First-principles data

- H-terminated Si(001)-(2×1) stepped surface whose SB step edges are not rebonded, reaction SiHCl3(g) + H* → SiHCl2* + HCl(g) (exchange with a surface group; the two bonds swap partners) at a surface Si atom at a step's edge, A = 4.73 nm² per surface cell: ωB97M-V//r2SCAN+rVV10 with a CCSD(T) cluster correction (remark: not checked against measurements) reactant adsorption energy (negative if bound) -0.38 eV, reaction energy from separated reactants to separated products 0.76 eV, pre-desorption reaction energy, from separated reactants to adsorbed products 0.53 eV, desorption energy E_des (gaseous product) 0.23 eV
- α-cristobalite SiO2(101) terminated by 4.9 non-geminal single silanol groups per nm², reaction O-Si(nPr)Cl2* + H2O → O-Si(nPr)Cl(OH)* + HCl (co-reactant's ligand exchange; following O-H* + Si(nPr)Cl3 → O-Si(nPr)Cl2* + HCl; the grafted Si is bonded to one O of the surface), A = 1.63 nm² per surface cell: ωB97M-V//r2SCAN+rVV10 (remark: not checked against measurements) reactant adsorption energy (negative if bound) -0.55 eV, reaction energy from separated reactants to separated products -0.29 eV, energy change from the separated reactants to the separated products, at the energetically preferred site found -0.36 eV, pre-desorption reaction energy, from separated reactants to adsorbed products -0.67 eV, desorption energy E_des (gaseous product) 0.37 eV